amorphous gallium zinc oxide with an atomic Ga:Zn ratio of 1:2, O atom (of a hydroxyl; neighbours Ga at 1.88 Å (which has 4 O), Zn at 1.96 Å (4 O); H at 0.993 Å; 0.99 Å from the defect) at interstitial H (charge +1; as a hydroxyl; nearest metals Zn at 2.4 Å, Ga at 2.4 Å, Zn at 2.5 Å, Zn at 2.7 Å and Ga at 2.9 Å) / r2SCAN ΔSCF (remark: a learned potential made the glass; without the cell's charged background, about 0.2 eV higher per unit of positive charge) / oxygen 1s core-level binding energy minus its mean value in the film without defects: 0.97 eV
α-cristobalite SiO₂(101) with 4.9 Q³ silanols/nm², O atom (in C5H7NiO2; bonded to C and Ni; one of 2 alike) of the adsorbed product of the step O-H* + Ni(acac)2 → O-Ni(acac)* + Hacac, 0.61 nm⁻² coverage / r2SCAN ΔSCF on r2SCAN+rVV10 geometries (remark: not checked against measurements; the product may have lower forms) / core-level O 1s binding-energy shift (relative to O bonded to C and Ni in gaseous Ni(acac)2): 0.47 eV / initial-state part of the O 1s shift (relative to O bonded to C and Ni in gaseous Ni(acac)2): 0.77 eV / final-state (screening) part of the O 1s shift (relative to O bonded to C and Ni in gaseous Ni(acac)2): -0.30 eV
amorphous indium zinc oxide with an atomic In:Zn ratio of 1:5, O atom (neighbours Zn at 1.94 Å (which has 4 O), Zn at 1.94 Å (4 O), In at 2.06 Å (5 O)), pristine structure from quench run 6 / HSE06 ΔSCF on r2SCAN geometries (remark: not checked against measurements; a learned potential made the glass) / oxygen 1s core-level binding energy minus its mean value in the film without defects: -0.21 eV
fluorinated (111)-oriented bixbyite Y₂O₃ surface with 3.1 μ-F per nm², O atom (in C2H3O2; bonded to C, and to 2 Y of the surface) of reacted acetic acid (split into C2H3O2 (on Y) and H (on O)), 0.52 nm⁻² coverage / PBEsol ΔSCF on r2SCAN+rVV10 geometries (remark: not checked against measurements; other products may be lower) / O 1s binding energy minus that of O bonded to C in gaseous AcOH: -1.57 eV
amorphous indium gallium zinc oxide with an atomic ratio of In:Ga:Zn = 2:3:1, O atom (neighbours Ga at 1.86 Å (which has 5 O), Ga at 1.92 Å (3 O), In at 2.21 Å (6 O); 2.36 Å from the defect) at an O vacancy with one H 2.9 Å away (charge -1; as H on metal; the missing O was bonded to 1 In and 2 Ga; the metals nearest to the vacant site are Ga at 1.4 Å, Ga at 1.6 Å, In at 2.2 Å, Ga at 2.8 Å and Ga at 3.5 Å) / LAK ΔSCF on r2SCAN geometries (remark: not checked against measurements; a learned potential made the glass; metals trap two of the electrons, and in HSE06 such forms are almost never as stable as charge +1; without the cell's charged background, about 0.2 eV higher per unit of positive charge) / oxygen 1s core-level binding energy minus its mean value in the film without defects: -0.70 eV
bilayer of a-HfO₂ on top of a-InGaZn₄O₇, O atom (bonded to 1 H at 0.99 Å, 1 Zn at 2.05 Å and 1 In at 2.15 Å; bonded to the added H; 3.4 Å into the amorphous InGaZn4O7 from the interface) at an O vacancy with added NH (charge +6; 1.6 Å into the amorphous InGaZn4O7 from the interface) in a stack / PBEsol ΔSCF on HSE06 geometries (remark: atoms' shifts narrowly missed their lab check; one small model of the interface; includes a wider rearrangement of the stack; an unsure alignment; atoms move off their sites; the passivant doesn't stay bonded at the defect) / O 1s CLS vs. mean BE inside defect-free a-InGaZn₄O₇: 0.94 eV / initial-state O 1s CLS vs. the mean line of the defect-free a-InGaZn₄O₇ interior: 0.44 eV / O 1s CLS, screening part (ref. mean line inside defect-free a-InGaZn₄O₇): 0.50 eV
clean TiN(100) surface, O atom (in C9H21O3Ti; bonded to C and Ti, and to Ti of the surface; one of 3 alike) of the adsorbed product of the step Ti(OiPr)4 → Ti(OiPr)3* + OiPr*, 0.86 nm⁻² coverage / PBEsol ΔSCF on r2SCAN+rVV10 geometries (remark: not checked against measurements; not fully relaxed in its magnetic state; the product may have lower forms; the hole is probably overscreened in this small cell) / core-level O 1s binding-energy shift (relative to O bonded to C and Ti in gaseous Ti(OiPr)4, after adding the adsorbate-free surface's work function): -1.17 eV
bilayer of a-HfO₂ on top of a-Al₂O₃, O atom (bonded to 1 H at 1.02 Å and 2 Al at 1.77 to 1.83 Å; bonded to the added H; 4.1 Å into the amorphous Al2O3 from the interface) at interstitial H (charge +1; 4.9 Å into the amorphous Al2O3 from the interface) in a stack / HSE06 ΔSCF (remark: atoms' shifts narrowly missed their lab check; one small model of the interface) / O 1s CLS vs. mean BE inside defect-free a-Al₂O₃: 1.63 eV